Calculated properties

Formula  Method  Reaction energy ΔE for the diffusion step [eV]  Migration barrier height ΔEm [eV]
C hopping along Si⁰-Si³⁺-O at a Si(110)/SiO2 interface, model A (entry 62: Si-Si 2.34 Å, Si-O-Si 150°) at -3.5% strain  PET-MAD (a learned potential)  3.47  3.73
N hopping along O-Si⁴⁺-O in amorphous SiO2, model A (around 79: Si-O-Si 137° and 138°)  PET-MAD (a learned potential)  -0.169  2.17